Computed values

Formula & Space group & Functional & Enthalpy of formation [eV per atom] \\
\hline
hexagonal CuAuAl2O4 & P-6m2 & r2SCAN & -2.18 \\
tetragonal Ag16CdBe7Si8Te32 & I-4 & HSEsol & -0.24 \\
orthorhombic CaPrCrO4 & Cmc21 & r²SCAN+rVV10 & -3.19 \\
Heusler ScPd2Al & Fm-3m & r2SCAN & -0.97 \\